First-principles data

With r2SCAN+rVV10 with HSE06 band edges, we obtain for a Sb_Mg center in ZnMgSe2 in P-4m2, no. 115 (ordered phase of the alloy, optimal growth conditions for incorporation, chemical potentials of 0 eV (Sb) and -2.46 eV (Mg) relative to their elemental references) (remark: an unsure finite-size correction; not checked against measurements) a formation energy with Fermi level at valence band top (charge +3) of -0.78 eV.